Calculated properties

We ran LDA on the (001) surface of TiCu2 (Cmcm) (4.4 Å film) (remark: doubtful: this method may have relaxed the cell to another structure than the given one) and found that its WF is 4.7 eV.